DFT results

Task: estimate the PBE+D3(BJ) result for an isolated sheet of Pt2SnSe6 (C2/m) (2 layers).
Answer: mean nearest-neighbour distance 2.538 angstrom, thickness t measured between outermost atomic centres 8.669 angstrom and average layer-to-layer distance 5.633 angstrom

Q: What does GGA-PBE give for the (110) facet of MnMgK2F6 (C2/m) (9.3 Å film)?
A: The mean nearest-neighbour distance is 2.118 angstrom, the height difference between the highest and lowest nuclei in the film is 8.944 angstrom and the smallest interatomic separation is 1.911 angstrom.

Q: What does GGA-PBE give for the (010) surface of SnGeN2 (Ima2) (7.8 Å film)?
A: The mean nearest-neighbour distance is 1.930 angstrom, the height difference between the highest and lowest nuclei in the film is 5.966 angstrom and the smallest interatomic separation is 1.765 angstrom.

Q: What does GGA-PBEsol give for the (11-20) facet of ordered Mg0.5Zn0.5O (P3m1) (9.8 Å film)?
A: The mean nearest-neighbour distance is 1.929 angstrom, the height difference between the highest and lowest nuclei in the film is 8.234 angstrom and the smallest interatomic separation is 1.869 angstrom.

Task: estimate the r2SCAN meta-GGA result for the (110) facet of ZrGeTe4 (Cmc21) (11.6 Å film).
Answer: mean nearest-neighbour distance 2.725 angstrom, height difference between the highest and lowest nuclei in the film 11.39 angstrom and smallest interatomic separation 2.546 angstrom

Task: estimate the GGA-PBE result for the (100) surface of NbW2 (Fmmm) (6.4 Å film).
Answer: mean nearest-neighbour distance 2.570 angstrom, height difference between the highest and lowest nuclei in the film 4.794 angstrom and smallest interatomic separation 2.490 angstrom

Task: estimate the DFT-LDA result for the (10-10) surface of ZrTiN2 (R-3m) (5.3 Å film).
Answer: mean nearest-neighbour distance 1.973 angstrom, height difference between the highest and lowest nuclei in the film 4.177 angstrom and smallest interatomic separation 1.898 angstrom

Q: What does DFT-LDA give for the (0001) facet of AgTi3S3 (P63/mmc) (4.5 Å film)?
A: The mean nearest-neighbour distance is 2.373 angstrom, the height difference between the highest and lowest nuclei in the film is 3.064 angstrom and the smallest interatomic separation is 2.322 angstrom.

Q: What does GGA-PBEsol give for the (100) facet of AlGa2P3 (Imm2) (7.7 Å film)?
A: The mean nearest-neighbour distance is 2.332 angstrom, the height difference between the highest and lowest nuclei in the film is 6.229 angstrom and the smallest interatomic separation is 2.319 angstrom.

Task: estimate the GGA-PBE result for the (11-20) facet of rhombohedral CsGeBr3 (16.0 Å film).
Answer: mean nearest-neighbour distance 2.799 angstrom, height difference between the highest and lowest nuclei in the film 15.20 angstrom and smallest interatomic separation 2.519 angstrom

Q: What does GGA-PBEsol give for the (10-11) facet of Ni2Pt2Fe (R-3m) (4.6 Å film)?
A: The mean nearest-neighbour distance is 2.381 angstrom, the height difference between the highest and lowest nuclei in the film is 3.399 angstrom and the smallest interatomic separation is 2.348 angstrom.

Q: What does GGA-PBE give for the (001) facet of LuLaO3 (Pnma) (8.7 Å film)?
A: The mean nearest-neighbour distance is 2.206 angstrom, the height difference between the highest and lowest nuclei in the film is 7.463 angstrom and the smallest interatomic separation is 2.098 angstrom.

Task: estimate the GGA-PBEsol result for the (11-20) facet of ordered In0.5Al0.5As0.5Sb0.5 (P3m1) (6.5 Å film).
Answer: mean nearest-neighbour distance 2.544 angstrom, height difference between the highest and lowest nuclei in the film 4.882 angstrom and smallest interatomic separation 2.420 angstrom

Task: estimate the PBE+D3(BJ) result for an isolated sheet of ZrS2 (P63/mmc) (4 layers).
Answer: mean nearest-neighbour distance 2.574 angstrom, thickness t measured between outermost atomic centres 21.18 angstrom and average layer-to-layer distance 6.011 angstrom

Q: What does GGA-PBEsol give for the (11-20) facet of layered CoLiO2 (R-3m) (8.4 Å film)?
A: The mean nearest-neighbour distance is 1.894 angstrom, the height difference between the highest and lowest nuclei in the film is 6.886 angstrom and the smallest interatomic separation is 1.843 angstrom.

Q: What does GGA-PBE give for the (11-20) facet of FeCuSe2 (P3m1) (3.9 Å film) (remark: doubtful)?
A: The mean nearest-neighbour distance is 2.337 angstrom, the height difference between the highest and lowest nuclei in the film is 2.598 angstrom and the smallest interatomic separation is 2.326 angstrom.